At the DFT (r2SCAN) level, Ga3 Mg2 Mo1 [Cmcm, orthorhombic] shows an ε_1 at 633 nm of 10 and an ε″(633 nm) of 18.